Calculated properties

Formula; Symmetry; System; Theory; Result
Ti4NbMo3C4; R3m; neutral niobium-on-molybdenum antisite, 24 atoms/cell; HISS; density of states within about 0.4 eV of the Fermi energy 0.541 states/eV per atom
CrRu5; P1; -; MACE-MPA-0 (machine-learned potential); volume per atom 14 A^3/atom